Calculated properties

α-Al2O3 in R-3c, rhombohedral, complex formed by substitutional Ga on the Al site and substitutional Zn on the Al site (Ga_{Al}–Zn_{Al}), charge +1, spin 1, about C1 symmetry, nucleus: Al with 6 O at 1.83 to 1.99 Å, 1.89 Å from the atom with the most spin
functional: r2SCAN on HSE06 geometries
remark: HSE06, which gave the structure, may spread the hole too far
quadrupole coupling eQVzz/h of ²⁷Al: -2.28 MHz
net spin on the atom (in its Voronoi cell): -0.005 electrons

AlN, complex formed by substitutional Be on the Al site and substitutional Ti on the Al site (Be_{Al}–Ti_{Al}), charge -1, spin 1/2, about Cs symmetry, nucleus: Al with 4 N at 1.88 to 1.90 Å, 2.94 Å from the atom with the most spin, mean of 2 alike
functional: HSE06
remark: the sign means little, as η is near 1
quadrupole coupling eQVzz/h of ²⁷Al: -2.48 MHz
field-gradient asymmetry η: 0.98